First-principles data

Within DFT (PBEsol), TiCo7 in Fm-3m (-0.75% biaxial strain in the (001) plane) is found to have a DOS within ~0.2 eV of E_F of 1.235 states/eV per atom, a spin polarization near E_F of -45.58 %, a maximum local spin moment of 1.366 Bohr magnetons, a MAE per atom (> 0 for easy axis) of 0.011 meV per atom, an E_MCA/V (easy axis positive) of 0.160 MJ/m³ and a M_orb for the most magnetic atomic species of 0.057 Bohr magnetons.